According to HSE06 on r²SCAN geometries, an O atom (bonded to 1 Ga and 3 Zn; to 1 Ga and 2 Zn without the defect; 2.98 Å from the defect) at an O vacancy (charge 0; the missing O was bonded to 2 In and 1 Zn; nearest metals Zn at 1.7 Å, In at 1.8 Å, In at 2.2 Å, Zn at 2.7 Å and Zn at 3.1 Å) in InGaZnO4 (amorphous) (remark: such values missed their lab check; a learned potential made the glass) has a ¹⁷O NMR quadrupolar coupling parameter C_Q of 3.61 MHz.